First-principles data

orthorhombic Ac₃AsSe₂ (Immm, orthorhombic) was studied in phonons alone in r2SCAN, at 300 K, where its mean free path of electrons at 300 K in r2SCAN equals 9.4 nm.
tetragonal HfNb₄C₄N (I4/mmm, tetragonal) was studied in phonons alone in r2SCAN, at 300 K, where its mean free path of electrons at 300 K in r2SCAN equals 2.3 nm.
hexagonal SrPtSb (P6̄m2, hexagonal) was studied in phonons alone in r2SCAN, at 300 K, where its mean free path of electrons at 300 K in r2SCAN equals 6.3 nm.
Ti4SiN3 (R-3m) was studied in phonons alone in r2SCAN, at 300 K, where its mean free path of electrons at 300 K in r2SCAN equals 4.0 nm.